Simulation summary

When the reaction Si-CH3 + HBr → Si-Br + CH4 of one molecule with one Si-CH3 bond in hydrogenated amorphous silicon carbide (SiC:H) with 42% H (modelled as Si40C44H60) (mean over 3 typical bonds) is calculated with r2SCAN on r2SCAN+rVV10 geometries (remark: barely checked against measurements; the glass is a bond-switching model; probably about 0.2 eV too low, to judge by coupled cluster on molecules), the saddle-point energy (isolated molecule + pristine glass taken as zero) is 1.89 eV and the ETS − E(lowest state of the molecule beside the bond) is 1.44 eV.
When the reaction In-O + NH3 → In-NH2 + H-O of one molecule with one In-O bond in InGaZnO4 (amorphous) (mean from a sample of 3 typical bonds) is calculated with PBE0-D3(BJ) on r2SCAN+rVV10 geometries (remark: barely checked against measurements; a learned potential made the glass; probably about 0.2 eV too low, to judge by coupled cluster on molecules; the search is unsure in glasses with a metal; at some sites the attacked bond doesn't fully break), the saddle-point energy (isolated molecule + pristine glass taken as zero) is 2.06 eV.
We ran r2SCAN+rVV10 on the reaction Si-O + HCl → Si-Cl + H-O of one molecule with one Si-O bond in densified a-SiO2 (attack at the Si of one SiO4 unit, 1.65 Å bond picked for low final-state energy, leaving O shared by 2 Si with a bridging angle of 123°) (remark: barely checked against measurements; the glass is a bond-switching model; probably about 0.2 eV too low, to judge by coupled cluster on molecules) and found that its saddle-point energy (isolated molecule + pristine glass taken as zero) is 1.10 eV and its ETS − E(lowest state of the molecule beside the bond) is 0.61 eV.
We ran r2SCAN on r2SCAN+rVV10 geometries on the reaction Te-O + H2O → Te-OH + H-O of one molecule with one Te-O bond in amorphous TeO2 (lowest found in a search over such bonds) (remark: barely checked against measurements; a learned potential made the glass; probably about 0.2 eV too low, to judge by coupled cluster on molecules; the molecule may have easier ways to react; a higher saddle may lie on the way) and found that its saddle-point energy (isolated molecule + pristine glass taken as zero) is 0.29 eV.
We ran r2SCAN on r2SCAN+rVV10 geometries on the reaction C=C + HBr → C(Br)-CH of one molecule with one C=C bond in a-C:H with a hydrogen content of 36 at.% (simulation cell C96H54) (at one 1.34 Å bond picked as typical, with the attacked C bonded to 1 H and 2 C, and the double bond's other C to 3 C at angles of 114° and 123° to the bond) (remark: barely checked against measurements; the glass is a bond-switching model; probably about 0.2 eV too low, to judge by coupled cluster on molecules; the highest of 2 saddles) and found that its saddle-point energy (isolated molecule + pristine glass taken as zero) is 1.99 eV.
When the etch step (*N)2(*NH)SiF + HF(g) → (*N)(*NH)SiF2 + *NH (HF breaking the Si-N back bond (to *N)) on Si3N4 (amorphous, surface NH2: 4.3 nm⁻², surface NH: 4.3 nm⁻²) (Si site, starting coordination 1 F (1.61 Å) + 3 N (1.70, 1.78, 1.82 Å), rupture of the 1.78 Å bond, lateral cell area 1.16 nm²) is calculated with HSE06-D3(BJ)//r2SCAN+rVV10 (remark: r2SCAN+rVV10 missed its lab check on barriers; a higher saddle may lie on the way; its edge-sharing tetrahedra may be unusually reactive; one patch of a glass that a learned potential made; one site of one small amorphous model; the surface is metastable, as it has a lower form), the barrier height relative to the separated reactants is 0.81 eV and the back-reaction barrier is 2.13 eV.
We ran r2SCAN on r2SCAN+rVV10 geometries on the reaction Si-O + CH3OH → Si-OCH3 + H-O of one molecule with one Si-O bond in organosilicate glass (SiCOH) with one methyl group to each Si (modelled as Si22C22O33H66) (at one 1.63 Å bond picked for a low transition state, with the attacked Si bonded to 3 O and 1 C, and the leaving O to 2 Si at an angle of 132° to the bond) (remark: barely checked against measurements; the glass is a bond-switching model; probably about 0.2 eV too low, to judge by coupled cluster on molecules; the highest of 2 saddles) and found that its saddle-point energy (isolated molecule + pristine glass taken as zero) is 1.29 eV and its ETS − E(lowest state of the molecule beside the bond) is 1.53 eV.
When the reaction Si-N + H2 → Si-H + H-N of one molecule with one Si-N bond in Hf2Si2O5N2 (amorphous) (one representative bond, length 1.69 Å, reacting Si center with 2 O and 2 N neighbors, departing N with 3 Si at 120° and 151° relative to the bond) is calculated with rev-vdW-DF2 on r2SCAN+rVV10 geometries (remark: barely checked against measurements; a learned potential made the glass; other bonds change too; probably about 0.2 eV too low, to judge by coupled cluster on molecules; the search is unsure in glasses with a metal; the attacked bond doesn't fully break), the saddle-point energy (isolated molecule + pristine glass taken as zero) is 2.53 eV and the ETS − E(lowest state of the molecule beside the bond) is 2.78 eV.